At the B3LYP-D4/C-PCM with no outer waters level, [Ag(C2O4)(H2O)2]- in aqueous media (roughly tetrahedral, singlet, ligand bound by 2 carboxyl O; ligand, in any protonation state: oxalate) shows a harmonic frequency of the highest-energy normal mode of 3844 cm^-1.

According to r2SCAN, wurtzite Ga0.75Sc0.25N containing 12.5 at.% indium relative to total cations (cell and ions relaxed to zero stress, single Ga30Sc12In6N48 SQS cell) (remark: not checked against measurements) has a √(C33^D/ρ) of 7.02 km/s.

At the r2SCAN level, the antiphase domain boundary on (112) in IrAl (space group #221) (R = 1/2[11-1], after in-plane sliding away from the ideal structure) (remark: this method missed its lab check) shows a fault energy per unit area of 1131 mJ/m².

At the r2SCAN molecular dynamics level, the recoil ejection of Cl from the surface of α-cristobalite SiO2(101) with 4.9 single silanols per nm², then modified (added HCl: 1.2 per nm²) (kick along the outward normal to the Cl atom, which has no covalent bonds to the surface and is outermost, 1.63 nm² cell at 0 K, one trajectory after a recoil of 6.161 eV) shows a largest force drawing Cl back toward the surface of 1.32 eV/Å, an outward normal displacement of Cl at peak force of 1.00 Å, a polar angle of the outgoing velocity as the Cl comes free of 5 degrees, a lateral kinetic energy of the Cl atom as it clears the surface of 0.02 eV, a kinetic energy in the slab upon escape of the chlorine atom of 0.12 eV and a largest slab-atom displacement at the moment the ejected Cl comes clear of 0.57 Å.

At the LAK on r2SCAN geometries level, an O atom (bonded to 3 In and 1 Ga; 3.22 Å from the defect) at interstitial H (charge -1; as H on metal; nearest metals In at 1.8 Å, In at 2.0 Å, Ga at 2.8 Å, In at 3.0 Å and Ga at 3.1 Å) in a-In-Ga-O (cation ratio In:Ga = 3:1) (remark: such values missed their lab check; a learned potential made the glass; usually not the lowest form at this charge) shows a C_Q(¹⁷O) of 1.54 MHz.

At the r2SCAN+rVV10 level, a vacancy of P beside a vacancy of P in the same plane in free-standing monolayer phosphorene (remark: such values missed their lab check) shows a trap level Et − Ev (0/−1) of 1.40 eV, a trap depth Ec − Et (0/−1) of -0.37 eV and an absolute (0/-1) transition level (vacuum level = 0) of -3.80 eV.

At the PBEsol level, the band of the symmetric C-H stretch of CH3 bonded to Si (3 modes per cell) at the reacting site after the step SiMe3Cl → SiMe3* + Cl* on adsorbate-free Si(100) with tilted dimers in a p(2×2) arrangement (A_cell = 1.2 nm²) (remark: not checked against measurements; the product may have lower forms; rough, from few k-points) shows an in-plane IR intensity per cell (x + y) of 19 km/mol.

At the transition-state theory on rev-vdW-DF2//r2SCAN+rVV10 level, MoOF4 adsorbed on a full inhibitor layer of acetylacetone (enol) (bound by Hacac → C5H7O2* + ½ H2; 2.7 per nm²), less one molecule per cell, on W(110) (clean surface) (A = 1.48 nm², P = 10 Pa) (remark: not checked against measurements; its electronic state is in doubt; with estimated vibrations) shows a log10 of the equilibrium fractional coverage by the intact molecule at 400 °C, ignoring reactions of 0.0.